Calculated properties

Within r²SCAN+rVV10, the band of the Hf-Cl stretch of Cl bonded to Hf (one mode per cell) at the reacting site after the step O-HfCl3* + H → O-HfCl2* + HCl (earlier: HfCl4 binds at O-H and loses Cl as HCl) on hydroxylated α-cristobalite SiO2(101) (single silanols, 4.9 OH/nm²) (1.6 nm² supercell) (remark: such values missed their lab check in r2SCAN+rVV10; the product may have lower forms; less sure, as it couples to atoms that were held) is found to have a harmonic wavenumber of 324 cm-1 and a harmonic wavenumber with D in place of H of 323 cm-1.
Vacancy-mediated Pd diffusion in orthorhombic zirconium disilicide (space group Cmcm) (Zr-site substitution with a V_Zr partner, c < a < b setting) was studied in PBEsol on r²SCAN geometries (remark: not checked against measurements; activation energies built on it missed their lab check), where its migration barrier (along [100]) equals 3.64 eV, its upper bound on the migration barrier (within the (010) plane) equals 3.97 eV and its top of the highest hop in which the guest moves (above the lowest guest-vacancy pair) equals 3.64 eV.